ωB97X-D3(BJ) gives the gas-phase silylation Mo((CH3)3CN)2Cl2 + SiH4 → Mo((CH3)3CN)2(SiH3)Cl + HCl a Mo-Si distance (new bond in the first product) of 2.51 Å, a Mo-Si Mayer bond order (new bond in the first product) of 0.95, a Hirshfeld charge on the Mo in the first product of 0.59 e, a H-Cl distance (new bond in the second product) of 1.28 Å and a H-Cl Mayer bond order (new bond in the second product) of 0.99.